| Crystal | Space group | Theory | Remark | ΔHf [eV per atom] |
|---|---|---|---|---|
| rhombohedral V₂Re₃CoGa₂ | R3m | PBE | doubtful: it includes the strain energy of another functional's geometry | -0.1 |
| Ta2WC3 | P-3m1 | LDA | doubtful: it includes the strain energy of another functional's geometry | -0.4 |